DFT (PBE) predicts that intermetallic Nb6PtPd (P4/mmm, no. 123) (on the lattice of W6PtPd) has an average distance from each atom to its closest neighbor of 2.814 Å and an average Nb-site bond length (12 nearest neighbors) of 2.819 Å.
DFT (PBEsol) predicts that Zr4CN2 (I4/mmm) (remark: doubtful) has an average distance from each atom to its closest neighbor of 2.250 Å and a unit-cell edge length c of 9.272 Å.
PBE+D3(BJ) gives WMoS2Se2 (Pm) (+2% biaxial strain in the (001) plane, other dimensions held) an average distance from each atom to its closest neighbor of 2.460 Å, a min. S–1NN distance of 2.418 Å and a distance from S to its farthest first-shell neighbor of 2.423 Å.
DFT (PBEsol) predicts that HfCoNiSi2 (I-4m2) (+2.4% shear strain between [001] and [110]) has an average distance from each atom to its closest neighbor of 2.344 Å, a min. Si–1NN distance of 2.225 Å and a distance from Si to its farthest first-shell neighbor of 2.296 Å.
DFT (PBE) gives Ta3Mn3Sb2 (Pmm2) (+2.4% biaxial strain in the (010) plane, other dimensions held) an average distance from each atom to its closest neighbor of 2.645 Å, a min. Sb–1NN distance of 2.795 Å and a distance from Sb to its farthest first-shell neighbor of 3.043 Å.
DFT (PBEsol) predicts that ordered In0.5Al0.5Sb (P3m1, no. 156) (on the lattice of GaAlSb2) has an average distance from each atom to its closest neighbor of 2.635 Å and an average In-site bond length (4 nearest neighbors) of 2.702 Å.
DFT (PBEsol) predicts that Pb2SeTe (R3m) (on the lattice of Hg2SeTe) has an average distance from each atom to its closest neighbor of 2.937 Å and an average Pb-site bond length (4 nearest neighbors) of 3.066 Å.
DFT (PBEsol) gives Zr2GaBi (Amm2) (+4.5% shear strain between [001] and [010]) an average distance from each atom to its closest neighbor of 2.748 Å, a min. Ga–1NN distance of 2.640 Å and a distance from Ga to its farthest first-shell neighbor of 2.863 Å.
DFT (PBE) gives the scandium gallium aluminum oxide ScGa2AlO6 (R3, no. 146) (+1% uniaxial strain along [11-20], other dimensions held) an average distance from each atom to its closest neighbor of 1.946 Å, a min. O–1NN distance of 1.906 Å and a distance from O to its farthest first-shell neighbor of 2.214 Å.
DFT (PBEsol) predicts that intermetallic CoPt3Ni2Cu6 (Pmm2, no. 25) (+2.4% biaxial strain in the (100) plane, other dimensions held) has an average distance from each atom to its closest neighbor of 2.588 Å, a min. Ni–1NN distance of 2.598 Å and a distance from Ni to its farthest first-shell neighbor of 2.684 Å.
DFT (PBE) gives a sheet of ReMoO6 an average distance from each atom to its closest neighbor of 1.812 Å, a height difference Δz between the highest and lowest atoms of 6.317 Å, a lattice parameter along the a axis of 3.761 Å, a lattice constant b of 3.783 Å and an average Re-site bond length (5 nearest neighbors) of 1.870 Å.
PBE+D3(BJ) predicts that InSb3SeTe5 (Cm, no. 8) (on the lattice of BiSb3SeTe5) has an average distance from each atom to its closest neighbor of 2.860 Å and an average In-site bond length (5 nearest neighbors) of 2.956 Å.